Computed values

* AgPbBr₃ (R3c): r2SCAN+rVV10 largest squared coupling factor of the longitudinal thickness mode 4.0 %, piezoelectric charge coefficient d33 along the direction of its maximum 26.2 pC/N, highest longitudinal piezoelectric stress constant 0.52 C/m², maximum effective transverse piezoelectric coefficient e31,f 0.40 C/m², piezoelectric voltage coefficient g33 along the direction of its maximum 158.5 mV m/N, max. harvester FoM e31,f²/ε 1.1 GPa
* Dy₃AgGeS₇ (P6₃): r2SCAN largest squared coupling factor of the longitudinal thickness mode 19.4 %, piezoelectric charge coefficient d33 along the direction of its maximum 48.6 pC/N, highest longitudinal piezoelectric stress constant 1.67 C/m², maximum effective transverse piezoelectric coefficient e31,f 1.48 C/m², piezoelectric voltage coefficient g33 along the direction of its maximum 206.7 mV m/N, max. harvester FoM e31,f²/ε 12.0 GPa
* Rb₃TeO₃F₃ (R3): r2SCAN largest squared coupling factor of the longitudinal thickness mode 5.2 %, piezoelectric charge coefficient d33 along the direction of its maximum 15.2 pC/N, highest longitudinal piezoelectric stress constant 0.39 C/m², maximum effective transverse piezoelectric coefficient e31,f 0.36 C/m², piezoelectric voltage coefficient g33 along the direction of its maximum 209.1 mV m/N, hydrostatic piezoelectric charge coefficient 6.0 pC/N
* Zn2NBr (Pna21): r2SCAN+rVV10 largest squared coupling factor of the longitudinal thickness mode 0.8 %, piezoelectric charge coefficient d33 along the direction of its maximum 5.9 pC/N, highest longitudinal piezoelectric stress constant 0.31 C/m², maximum effective transverse piezoelectric coefficient e31,f 0.54 C/m², piezoelectric voltage coefficient g33 along the direction of its maximum 40.7 mV m/N, max. harvester FoM e31,f²/ε 1.6 GPa
* Ba₃Ce₂O₇ (Cmc2₁): r2SCAN largest squared coupling factor of the longitudinal thickness mode 0.4 %, piezoelectric charge coefficient d33 along the direction of its maximum 4.8 pC/N, highest longitudinal piezoelectric stress constant 0.39 C/m², maximum effective transverse piezoelectric coefficient e31,f 0.55 C/m², piezoelectric voltage coefficient g33 along the direction of its maximum 16.7 mV m/N, max. harvester FoM e31,f²/ε 1.0 GPa
* SD-Li₂PO₂N: r2SCAN largest squared coupling factor of the longitudinal thickness mode 4.9 %, piezoelectric charge coefficient d33 along the direction of its maximum 5.0 pC/N, highest longitudinal piezoelectric stress constant 0.90 C/m², piezoelectric voltage coefficient g33 along the direction of its maximum 66.5 mV m/N, hydrostatic piezoelectric charge coefficient 0.4 pC/N, highest piezoelectric charge constant in shear 6.6 pC/N
* plumbous fluoride (Amm2): r2SCAN largest squared coupling factor of the longitudinal thickness mode 34.0 %, piezoelectric charge coefficient d33 along the direction of its maximum 52.2 pC/N, highest longitudinal piezoelectric stress constant 2.50 C/m², maximum effective transverse piezoelectric coefficient e31,f 1.29 C/m², piezoelectric voltage coefficient g33 along the direction of its maximum 162.2 mV m/N, max. harvester FoM e31,f²/ε 4.7 GPa
* lithium metatitanate (Cmc2₁): r2SCAN largest squared coupling factor of the longitudinal thickness mode 10.1 %, piezoelectric charge coefficient d33 along the direction of its maximum 15.5 pC/N, highest longitudinal piezoelectric stress constant 0.89 C/m², maximum effective transverse piezoelectric coefficient e31,f 0.87 C/m², piezoelectric voltage coefficient g33 along the direction of its maximum 176.1 mV m/N, max. harvester FoM e31,f²/ε 9.6 GPa
* Ba5O4(O2) (Cm): r2SCAN largest squared coupling factor of the longitudinal thickness mode 17.9 %, piezoelectric charge coefficient d33 along the direction of its maximum 41.4 pC/N, highest longitudinal piezoelectric stress constant 2.32 C/m², maximum effective transverse piezoelectric coefficient e31,f 1.88 C/m², piezoelectric voltage coefficient g33 along the direction of its maximum 106.9 mV m/N, max. harvester FoM e31,f²/ε 10.2 GPa
* SrMgTaN3 (Cc): r2SCAN largest squared coupling factor of the longitudinal thickness mode 2.0 %, piezoelectric charge coefficient d33 along the direction of its maximum 7.3 pC/N, highest longitudinal piezoelectric stress constant 0.60 C/m², maximum effective transverse piezoelectric coefficient e31,f 0.71 C/m², piezoelectric voltage coefficient g33 along the direction of its maximum 65.6 mV m/N, max. harvester FoM e31,f²/ε 4.8 GPa
* NaZnP (P213): r2SCAN+rVV10 largest squared coupling factor of the longitudinal thickness mode 0.7 %, piezoelectric charge coefficient d33 along the direction of its maximum 4.8 pC/N, highest longitudinal piezoelectric stress constant 0.26 C/m², piezoelectric voltage coefficient g33 along the direction of its maximum 42.5 mV m/N, hydrostatic piezoelectric charge coefficient 0.0 pC/N, highest piezoelectric charge constant in shear 8.3 pC/N
* sodium metatantalate (R3c): r2SCAN largest squared coupling factor of the longitudinal thickness mode 10.7 %, piezoelectric charge coefficient d33 along the direction of its maximum 25.0 pC/N, highest longitudinal piezoelectric stress constant 5.01 C/m², maximum effective transverse piezoelectric coefficient e31,f 3.52 C/m², piezoelectric voltage coefficient g33 along the direction of its maximum 26.7 mV m/N, max. harvester FoM e31,f²/ε 14.6 GPa
* Li₂BeCl₄ (Pmn2₁): r2SCAN largest squared coupling factor of the longitudinal thickness mode 3.9 %, piezoelectric charge coefficient d33 along the direction of its maximum 10.7 pC/N, highest longitudinal piezoelectric stress constant 0.22 C/m², maximum effective transverse piezoelectric coefficient e31,f 0.19 C/m², piezoelectric voltage coefficient g33 along the direction of its maximum 247.0 mV m/N, max. harvester FoM e31,f²/ε 0.9 GPa
* potassium iodate (Pc): r2SCAN largest squared coupling factor of the longitudinal thickness mode 25.7 %, piezoelectric charge coefficient d33 along the direction of its maximum 24.7 pC/N, highest longitudinal piezoelectric stress constant 0.98 C/m², maximum effective transverse piezoelectric coefficient e31,f 0.25 C/m², piezoelectric voltage coefficient g33 along the direction of its maximum 280.3 mV m/N, max. harvester FoM e31,f²/ε 0.7 GPa
* La₃AgSiS₇ (P6₃): r2SCAN largest squared coupling factor of the longitudinal thickness mode 0.9 %, piezoelectric charge coefficient d33 along the direction of its maximum 7.2 pC/N, highest longitudinal piezoelectric stress constant 0.39 C/m², maximum effective transverse piezoelectric coefficient e31,f 0.52 C/m², piezoelectric voltage coefficient g33 along the direction of its maximum 49.4 mV m/N, max. harvester FoM e31,f²/ε 1.9 GPa
* Pr2O3 (P-4m2): r2SCAN largest squared coupling factor of the longitudinal thickness mode 1.5 %, piezoelectric charge coefficient d33 along the direction of its maximum 9.3 pC/N, highest longitudinal piezoelectric stress constant 0.63 C/m², maximum effective transverse piezoelectric coefficient e31,f 1.18 C/m², piezoelectric voltage coefficient g33 along the direction of its maximum 46.9 mV m/N, max. harvester FoM e31,f²/ε 9.9 GPa
* CuSCN (P63mc): r2SCAN largest squared coupling factor of the longitudinal thickness mode 0.0 %, piezoelectric charge coefficient d33 along the direction of its maximum 1.0 pC/N, highest longitudinal piezoelectric stress constant 0.06 C/m², maximum effective transverse piezoelectric coefficient e31,f 0.07 C/m², piezoelectric voltage coefficient g33 along the direction of its maximum 20.5 mV m/N, max. harvester FoM e31,f²/ε 0.1 GPa
* B4 magnesium monosulfide: r2SCAN largest squared coupling factor of the longitudinal thickness mode 6.7 %, piezoelectric charge coefficient d33 along the direction of its maximum 12.4 pC/N, highest longitudinal piezoelectric stress constant 0.61 C/m², maximum effective transverse piezoelectric coefficient e31,f 0.55 C/m², piezoelectric voltage coefficient g33 along the direction of its maximum 178.0 mV m/N, max. harvester FoM e31,f²/ε 4.8 GPa
* RbNa₂O(OH) (I4mm): r2SCAN largest squared coupling factor of the longitudinal thickness mode 6.7 %, piezoelectric charge coefficient d33 along the direction of its maximum 15.6 pC/N, highest longitudinal piezoelectric stress constant 0.55 C/m², piezoelectric voltage coefficient g33 along the direction of its maximum 169.0 mV m/N, hydrostatic piezoelectric charge coefficient 10.6 pC/N, highest piezoelectric charge constant in shear 34.8 pC/N
* BaMgSe₂ (Cmc2₁): r2SCAN+rVV10 largest squared coupling factor of the longitudinal thickness mode 15.7 %, piezoelectric charge coefficient d33 along the direction of its maximum 76.7 pC/N, highest longitudinal piezoelectric stress constant 0.83 C/m², maximum effective transverse piezoelectric coefficient e31,f 1.34 C/m², piezoelectric voltage coefficient g33 along the direction of its maximum 413.5 mV m/N, max. harvester FoM e31,f²/ε 16.9 GPa
* sodium tin tribromide (R3c): r2SCAN+rVV10 largest squared coupling factor of the longitudinal thickness mode 43.2 %, highest longitudinal piezoelectric stress constant 1.60 C/m²
* KAu(IO₃)₄ (C2): r2SCAN largest squared coupling factor of the longitudinal thickness mode 11.6 %, piezoelectric charge coefficient d33 along the direction of its maximum 17.2 pC/N, highest longitudinal piezoelectric stress constant 0.63 C/m², maximum effective transverse piezoelectric coefficient e31,f 0.39 C/m², piezoelectric voltage coefficient g33 along the direction of its maximum 190.0 mV m/N, max. harvester FoM e31,f²/ε 2.3 GPa
* NaLiI₂ (Pna2₁): r2SCAN+rVV10 largest squared coupling factor of the longitudinal thickness mode 14.9 %, highest longitudinal piezoelectric stress constant 0.34 C/m², maximum effective transverse piezoelectric coefficient e31,f 0.45 C/m², max. harvester FoM e31,f²/ε 4.1 GPa, maximum thickness-shear electromechanical coupling coefficient k² 37.5 %
* Li2CaSiO4 (I-42m): r2SCAN largest squared coupling factor of the longitudinal thickness mode 4.9 %, piezoelectric charge coefficient d33 along the direction of its maximum 7.3 pC/N, highest longitudinal piezoelectric stress constant 0.89 C/m², maximum effective transverse piezoelectric coefficient e31,f 1.42 C/m², piezoelectric voltage coefficient g33 along the direction of its maximum 79.9 mV m/N, max. harvester FoM e31,f²/ε 19.0 GPa
* KLi2Br3 (Cmc21): r2SCAN largest squared coupling factor of the longitudinal thickness mode 5.7 %, piezoelectric charge coefficient d33 along the direction of its maximum 22.7 pC/N, highest longitudinal piezoelectric stress constant 0.27 C/m², piezoelectric voltage coefficient g33 along the direction of its maximum 392.4 mV m/N, hydrostatic piezoelectric charge coefficient 1.1 pC/N, highest piezoelectric charge constant in shear 34.4 pC/N
* RbCa(CO3)F (P-6m2): r2SCAN largest squared coupling factor of the longitudinal thickness mode 0.8 %, piezoelectric charge coefficient d33 along the direction of its maximum 3.7 pC/N, highest longitudinal piezoelectric stress constant 0.25 C/m², piezoelectric voltage coefficient g33 along the direction of its maximum 49.4 mV m/N, hydrostatic piezoelectric charge coefficient 0.0 pC/N, highest piezoelectric charge constant in shear 7.4 pC/N
* lithium metaborate (Pca2₁): r2SCAN largest squared coupling factor of the longitudinal thickness mode 3.3 %, piezoelectric charge coefficient d33 along the direction of its maximum 3.5 pC/N, highest longitudinal piezoelectric stress constant 0.43 C/m², maximum effective transverse piezoelectric coefficient e31,f 0.86 C/m², piezoelectric voltage coefficient g33 along the direction of its maximum 70.0 mV m/N, max. harvester FoM e31,f²/ε 13.4 GPa
* potassium germanium fluoride (P6₃mc): r2SCAN largest squared coupling factor of the longitudinal thickness mode 0.6 %, piezoelectric charge coefficient d33 along the direction of its maximum 1.9 pC/N, highest longitudinal piezoelectric stress constant 0.12 C/m², maximum effective transverse piezoelectric coefficient e31,f 0.07 C/m², piezoelectric voltage coefficient g33 along the direction of its maximum 35.5 mV m/N, max. harvester FoM e31,f²/ε 0.1 GPa
* LiCaAcN₂ (P3m1): r2SCAN+rVV10 largest squared coupling factor of the longitudinal thickness mode 24.3 %, highest longitudinal piezoelectric stress constant 2.75 C/m², hydrostatic piezoelectric charge coefficient 1.2 pC/N, lowest eigenvalue of the piezoelectric strain tensor d_3jk (field along polar axis 3) -14.1 pC/N, maximum thickness-shear electromechanical coupling coefficient k² 90.9 %